Computed values

[LAK with a full core hole on r²SCAN geometries] In-Ga-O in the amorphous phase (In:Ga at. ratio 1:1), O atom (of those within 4 Å) whose 1s level changes most at an O vacancy (charge +2) (remark: such values missed their lab check; a learned potential made the glass; some sites aren't minima in HSE06; some sites include a lasting rearrangement of the glass): mean change in the first moment of the O K-edge absorption spectrum of each atom on introducing the defect, over the 3 O atoms bonded to 3 In = -0.04 eV, mean O K-edge XAS centroid shift for the 9 sites bonded to 3 In and 1 Ga, relative to the same atom in the defect-free structure = -0.13 eV, mean change in the first moment of the O K-edge absorption spectrum of each atom on introducing the defect, over the 3 O atoms bonded to 4 In = -0.12 eV, mean O K-edge XAS centroid shift for the 9 sites bonded to 1 In and 2 Ga, relative to the same atom in the defect-free structure = 0.05 eV
[LAK on r²SCAN geometries] amorphous Ga-Zn oxide (Ga:Zn = 5:1), Ga atom (neighbours O at 1.87, 1.95, 2.00 and 2.02 Å; H at 1.69 Å; nearest metal Ga at 2.99 Å; 1.69 Å from the defect) at an O vacancy holding two H (charge 0; as two H on metals; the missing O was bonded to 2 Ga and 1 Zn; nearest metals Ga at 1.7 Å, Ga at 1.9 Å, Zn at 2.0 Å, Ga at 3.0 Å and Ga at 3.2 Å) (remark: such values missed their lab check; a learned potential made the glass): quadrupole interaction constant C_Q of the ⁷¹Ga nucleus = 17.8 MHz, asymmetry ηQ of the quadrupole coupling tensor = 0.72
[r²SCAN+rVV10] monoclinic (P21/c) Hf0.5Zr0.5O2 with Y on 3.12% of the cation sites and F on 1.56% of the anion sites, stress-free, one quasi-random Zr16Hf15YO63F cell (remark: not checked against measurements): min(apc, bpc, cpc) = 5.123 Å, intermediate pseudocubic lattice parameter = 5.213 Å, long-axis lattice parameter of the pseudocubic cell = 5.287 Å
[HSE06 on r²SCAN+rVV10 geometries] Sr-substituted m-phase Hf₀.₅Zr₀.₅O₂ (P21/c) with a Sr cation fraction of 3.12% and a compensating O-vacancy fraction of 1.56%, lattice-matched to the polar phase's (001) plane under -3% biaxial strain, own minimum-energy orientation, cation disorder from a single Zr₁₆Hf₁₅SrO₆₃ SQS (remark: not checked against measurements): energy of the highest filled state with respect to the polar Pca2_1 film's, with the anions as the alignment reference = -0.08 eV, CBO with respect to the polar Pca21 film, aligned at the anions = -0.05 eV